When In_Al in Al3Ta(110) (Al termination, depth 1.1 Å) is calculated with RPBE on rescaled rev-vdW-DF2 geometries (remark: the same calculation in rev-vdW-DF2 missed its lab check on pure metals), the substitution energy of In for Al (In referenced to gas-phase InH3 minus 3/2 H2, Al to solid Al) is -0.85 eV and the E_seg (vs. equivalent site 4.0 Å deep, negative when this site is preferred) is -0.49 eV.
We ran RPBE ΔSCF on r²SCAN+rVV10 geometries on a surface Ti atom (bonded to 5 N, and to N of the adsorbate; level with the adsorbate-free surface's top heavy atom; one of 3 alike) beside adsorbed atomic N on clean TiN(100) (coverage 0.86 per nm²) (remark: its lab check passed, but had no case like this; its calibration, in a metal, may not carry over; a bond of the surface opens) and found that its Fermi-referenced Ti 2p3/2 XPS binding energy calibrated to a single measured peak is 454.89 eV.